Computed values

Pr2Mn3Cu9As7 (space group P-6) by r2SCAN meta-GGA => mean Bader basin volume (Pr) 19.8 Å³, mean Bader basin volume (Mn) 12.3 Å³, mean Bader basin volume (Cu) 12.9 Å³, mean Bader basin volume (As) 20.8 Å³
beta-uranyl hydroxide by r2SCAN+rVV10 => distance to the next conduction band 0.00 eV, hole mass 5.9 m_e, hole mass within layers 4.8 m_e, hole density of states mass 12 m_e, effective density of valence states at 300 K 1e+21 per cm³, distance to the next valence band 0.00 eV